[r2SCAN+rVV10] (001) surface of monoclinic WO3, bare at first, then loaded with 2.8 HBr per nm², removal of one surface atom as WO2Br2(g), 1.08 nm² cell (remark: not checked against measurements; an upper bound): energy required for removal at the least strongly held site found, any ligands being taken from the surface = 4.25 eV
[rev-vdW-DF2//r2SCAN+rVV10] 4H-SiC(000-1), with one H on each top C atom, after adsorbing 1.0 O per nm², removal of one surface atom as Si(g), 0.98 nm² cell (remark: not checked against measurements; a rebuilt layer, which a real surface needn't reach; an upper bound; on the hexagonally stacked one of this polytype's two terraces): energy required for removal at the least strongly held site found, any ligands being taken from the surface = 8.41 eV
[HSE06//r2SCAN+rVV10] reconstructed hydroxylated tetragonal SrTiO3(001), SrO-terminated, with OH bridging two Sr and lattice OH, after adsorbing 5.0 HF per nm², removal of one surface atom as SrF2(g), 1.21 nm² cell (remark: not checked against measurements; a rebuilt layer, which a real surface needn't reach; an upper bound): energy required for removal at the least strongly held site found, any ligands being taken from the surface = 3.61 eV
[r2SCAN+rVV10] TaN(100) slab (cubic polymorph), initially bare, with O surface coverage of 15.6 atoms per square nanometre, removal of one surface atom as NO(g), 0.77 nm² cell (remark: not checked against measurements; a rebuilt layer, which a real surface needn't reach; an upper bound; r2SCAN+rVV10's magnetism here may be an artefact; the slab may be too thin; the starting surface has a lower form): energy required for removal at the least strongly held site found, any ligands being taken from the surface = 7.54 eV
[r2SCAN+rVV10] hydroxylated (111) surface of MgO bearing 13.1 bridging OH groups per nm², following uptake of 8.7 HCl molecules per nm², removal of one surface atom as H2O(g), 0.92 nm² cell (remark: not checked against measurements; a rebuilt layer, which a real surface needn't reach; an upper bound): energy required for removal at the least strongly held site found, any ligands being taken from the surface = 1.10 eV
[HSE06//r2SCAN+rVV10] Ge(100) slab with S surface coverage of 6.3 atoms per square nanometre, built from the bare p(2×2) surface with buckled dimers, removal of one surface atom as Ge(g), 1.28 nm² cell (remark: not checked against measurements; a rebuilt layer, which a real surface needn't reach; an upper bound): energy required for removal at the least strongly held site found, any ligands being taken from the surface = 4.67 eV
[r2SCAN+rVV10] Pd(111) + 15.3 O/nm² (adsorbed on the bare surface), removal of one surface atom as Pd(g), 0.79 nm² cell (remark: not checked against measurements; a rebuilt layer, which a real surface needn't reach; an upper bound; its electronic state is in doubt; r2SCAN+rVV10's magnetism here may be an artefact): energy required for removal at the least strongly held site found, any ligands being taken from the surface = 5.21 eV
[r2SCAN+rVV10] initially bare Co(0001), after adsorbing 1.6 H per nm², removal of one surface atom as Co(g), 0.63 nm² cell (remark: not checked against measurements; an upper bound): energy required for removal at the least strongly held site found, any ligands being taken from the surface = 6.22 eV
[RPBE//r2SCAN+rVV10] GaN(0001), with OH on three in four of the top Ga atoms and H2O on the rest, after replacing 5.7 OH per nm² by Cl, removal of one surface atom as GaCl3(g), 1.05 nm² cell (remark: not checked against measurements; a rebuilt layer, which a real surface needn't reach; an upper bound; the polar slab has an unscreened field; the starting surface has a lower form): energy required for removal at the least strongly held site found, any ligands being taken from the surface = 4.04 eV
[r2SCAN+rVV10] W(110) + 0.5 ML O (2×1, 3-fold hollow) + 10.6 F(ads) per nm², removal of one surface atom as WOF4(g), 1.13 nm² cell (remark: not checked against measurements; a rebuilt layer, which a real surface needn't reach; an upper bound): energy required for removal at the least strongly held site found, any ligands being taken from the surface = 0.93 eV
[RPBE//r2SCAN+rVV10] monolayer MoS2 with 1.4 H per nm² adsorbed, removal of one surface atom as H2S(g), 1.40 nm² cell (remark: not checked against measurements; an upper bound): energy required for removal at the least strongly held site found, any ligands being taken from the surface = -0.77 eV
[r2SCAN+rVV10] Cu(111) + 18.2 Br/nm² (adsorbed on the bare surface), removal of one surface atom as CuBr(g), 0.66 nm² cell (remark: not checked against measurements; a lower structure may exist; a rebuilt layer, which a real surface needn't reach; an upper bound; r2SCAN+rVV10's magnetism here may be an artefact): energy required for removal at the least strongly held site found, any ligands being taken from the surface = 2.31 eV
[rev-vdW-DF2//r2SCAN+rVV10] restructured fluorinated hexagonal La2O3(0001) bearing F, with 1.7 HF nm⁻² adsorbed, removal of one surface atom as LaF3(g), 1.20 nm² cell (remark: not checked against measurements; a rebuilt layer, which a real surface needn't reach; an upper bound): energy required for removal at the least strongly held site found, any ligands being taken from the surface = 5.40 eV
[HSE06//r2SCAN+rVV10] InP (110) surface, bare before adsorption, with 10.9 × 10¹⁴ Cl atoms/cm² adsorbed, removal of one surface atom as PCl3(g), 1.47 nm² cell (remark: not checked against measurements; a rebuilt layer, which a real surface needn't reach; an upper bound): energy required for removal at the least strongly held site found, any ligands being taken from the surface = 2.03 eV
[HSE06//r2SCAN+rVV10] hydroxylated monoclinic ZrO2(001), with 7.5 bridging OH per nm², after replacing 5.6 OH per nm² by Cl, removal of one surface atom as ZrCl4(g), 1.07 nm² cell (remark: not checked against measurements; an upper bound): energy required for removal at the least strongly held site found, any ligands being taken from the surface = 2.18 eV
[r2SCAN+rVV10] Si(100) slab with S surface coverage of 10.2 atoms per square nanometre, built from the bare p(2×2) surface with buckled dimers, removal of one surface atom as Si(g), 1.18 nm² cell (remark: not checked against measurements; a rebuilt layer, which a real surface needn't reach; an upper bound): energy required for removal at the least strongly held site found, any ligands being taken from the surface = 6.14 eV